Calculated properties

formula; symmetry; case; functional; total magnetic moment of the cell with one extra Cu atom relative to the pristine cell [Bohr magnetons]
AgIn3P2Te2; P-4m2, no. 115; point defect Cu_i; r2SCAN+rVV10; 0.00
Ni9GaB8; Cmcm, no. 63; point defect Cu_i; r2SCAN; 0.00
Al3O3N; R-3m; interstitial Cu; r2SCAN; 1